DFT results

TiI4 coadsorbed with a pre-existing N(CH3)2 adlayer (3.7 per nm²) on Si-terminated C54-TiSi2(111) (1.36 nm² cell) was studied in rev-vdW-DF2, where its longest titanium-iodine bond length in the adsorbate equals 2.60 Å.